DFT-PBE run on orthorhombic lead hafnium titanium oxide (Pb₃HfTi₂O₉) in #25 (remark: doubtful) finished: electron effective mass m* = 1.26 m₀
DFT-PBE run on scheelite-type hafnium orthosilicate in #88 (remark: doubtful) finished: c lattice constant = 10.52 angstrom, ⟨d⟩ from the Hf site to its 8 NNs = 2.202 angstrom; vs experiment: a = 4.719, c = 10.433 Å (scheelite type)
LDA (VWN) run on tetragonal ordered Sn₀.₅Ge₀.₅O in #129, +0.8% biaxial strain parallel to (001) finished: electron effective mass m* = 0.29 m₀
HSE06@PBE run on tetragonal bismuth oxyselenide (Bi₂O₂Se) in #139, +3.6% biaxial strain parallel to (110) finished: calculated energy gap = 1.06 eV
rev-vdW-DF2 run on cubic thallous iodide (TlI) in #216 finished: E_form = -0.68 eV/atom; vs experiment: TlI (Cmcm): formation enthalpy -124 kJ/mol
revPBE run on Pb3WS6 in Fm-3m (remark: doubtful) finished: DOS near EF (about ±0.2 eV) = 0.300 states/eV per atom
GFN1-xTB (tight binding) run on trigonal CSi₃ in #156, +2.4% biaxial strain parallel to (0001) finished: strain energy per atom = 11.62 meV atom⁻¹, ⟨σ∥⟩ (tension positive) = 4.836 GPa
DFT-PBEsol run on trigonal ordered Mg₀.₅Cd₀.₅Te in #156 finished: lowest zone-centre optic mode frequency (negative when imaginary) = 31.49 cm^-1